First-principles data

CoLaO₃ (R-3c) (-0.5% (0001) biaxial strain) was studied in LDA, where its electronic DOS in a window of about ±0.2 eV centered on the Fermi energy equals 0.647 states/eV per atom.
GaInMgTe₄ (I-4) was studied in MACE-MPA-0 (machine-learned potential), where its elastic constant C44 equals 20.18 GPa, its VRH Poisson's ratio equals 0.276, its isotropic aggregate VP equals 3.067 km/s, its aggregate shear-wave velocity VS equals 1.706 km/s and its elastic Debye temperature θD equals 173.1 K.
Within r2SCAN, Cd3ZnS3Te (P3m1) (+2% uniaxial strain along [11-20], other dimensions held) is found to have a strain-induced change in total energy of 1.983 meV/atom and a σ (uniaxial, tension positive) of 1.474 GPa.
Within r2SCAN, C14H14I6Sn (Cc) is found to have a shortest Sn–neighbor distance in the first coordination shell of 2.843 Å and a longest Sn–X distance (X = first-shell neighbor) of 2.933 Å.